## S1 Se1 Zr1, 2D sheet
revPBE results
IP: 5.73 eV

## As2 Te3, 2D sheet
PBE0@PBE results
IP: 5.38 eV

## Mo3 S4 Se2, 2D sheet, +1% in-plane biaxial strain
HSE06@PBE results
remark: doubtful
IP: 6.16 eV

## Al1 Cu1 Te2, 2D sheet, +6% in-plane uniaxial strain perpendicular to the shortest lattice vector, other dimensions fixed
HSEsol results
IP: 5.10 eV

## MoS2, sheet, -0.8% uniaxial strain in its plane, at right angles to a shortest lattice vector
PBE results
IP: 5.95 eV

## WTe2, sheet, -0.75% biaxial strain in its plane
LDA results
IP: 4.76 eV

## S4 Sn1 Zr1, 2D sheet, uniaxial strain of -1% in the sheet plane, transverse to the shortest primitive vector
PBE results
IP: 6.59 eV

## Bi2 Cd1 Te4, 2D sheet, same cell size and shape as MnBi2Te4
r2SCAN results
IP: 5.33 eV

## Pb1 S6 Ta1 V1, 2D sheet
r2SCAN results
IP: 6.23 eV

## ordered SiAs0.5P0.5, 2D sheet, +4% in-plane biaxial strain
HSE06 results
remark: doubtful
IP: 6.07 eV

## O1 Pb1, 2D sheet
rSCAN results
IP: 5.02 eV

## Ge1 S1, 2D sheet
PBE+SOC results
IP: 5.07 eV

## Ge1 Se2, 2D sheet
r2SCAN results
IP: 5.93 eV

## SnSSe, sheet
PBEsol results
remark: doubtful
IP: 6.29 eV

## Ga1 Se1, 2D sheet, +1.6% in-plane biaxial strain
LAK results
IP: 5.99 eV

## ordered WS0.5Se1.5, 2D sheet
PBE results
remark: doubtful
IP: 5.07 eV

## Ge1 Se1, 2D sheet, -1.5% in-plane biaxial strain
PBEsol results
IP: 4.01 eV

## W3S5Te, sheet
PBEsol results
remark: doubtful
IP: 5.09 eV

## Sb2 Se1 Te2, 2D sheet, uniaxial ε = -1.5% along the shortest lattice translation
r2SCAN results
remark: doubtful
IP: 5.04 eV

## Sb3 Sc1 Se2 Te4, 2D sheet, uniaxial strain of +4.8% in the sheet plane, transverse to the shortest primitive vector
PBE results
remark: doubtful
IP: 4.94 eV

## Hf1 S2 Se2 Ti1, 2D sheet, +0.8% in-plane biaxial strain
r2SCAN results
IP: 5.99 eV

## Zr2TiSe6, sheet
HSE06 results
remark: doubtful: the step to a band edge, which was taken from another method's bands, may not hold here
IP: 5.58 eV

## BaIn2Te4, sheet, on the lattice of BaBi2Te4
LDA results
IP: 5.93 eV

## Bi2 S1 Se1 Te1, 2D sheet, +1.5% in-plane biaxial strain
PBEsol results
remark: doubtful
IP: 5.98 eV